First-principles data

Q: What does DFT-r2SCAN give for Y2CuZn (space group P4/mmm)?
A: The unscreened Drude plasma energy is 4.21 eV, the minimum unscreened ħω_p over polarizations is 4.04 eV, the lowest bulk plasmon energy is 12.29 eV, the plasmonic FOM (−Re ε/Im ε) at 633 nm is 0.09, the solar absorptance of an opaque sample is 45 % and the T_vis of a 10 nm film is 39 %.

Q: What does DFT-r2SCAN give for Sc₂GaSn (space group #11)?
A: The unscreened Drude plasma energy is 3.51 eV, the minimum unscreened ħω_p over polarizations is 2.41 eV, the lowest bulk plasmon energy is 14.10 eV, the solar absorptance of an opaque sample is 51 %, the T_vis of a 10 nm film is 30 % and the spectral width of the hyperbolic regime is 0.00 eV.